DFT results

* amorphous InGaZnO4 of low density (5.53 g/cm³), In atom (bonded to 5 O; 3.06 Å from the defect) at interstitial H (charge +1; as a hydroxyl; nearest metals In at 2.6 Å, Zn at 2.7 Å, In at 2.8 Å, Ga at 3.0 Å and In at 3.1 Å): r2SCAN meta-GGA (remark: not checked against measurements; a learned potential made the glass; without the cell's charged background, about 0.2 eV higher per unit of positive charge; with the core hole its sign may differ) ΔEB(In 1s, initial state) with respect to the pristine-film In average 0.33 eV, initial-state In 1s core-level binding energy shift relative to the same atom in the defect-free structure 0.12 eV